First-principles data

Al2VO4 (Pma2, No. 28); r²SCAN+U; energy gain ΔE of the spin-spiral (SS) state vs. the lowest collinear state: 5.3 meV per magnetic atom; spin rotation per unit length along the spiral propagation direction: 248 ° per nm; spin-spiral period: 15 Å; deviation from collinearity of the nearest mutually rotated spins in the spin spiral: 36 degrees
Rh3F4 (P-1, No. 2); r²SCAN; theoretical electronic band gap: 0.00 eV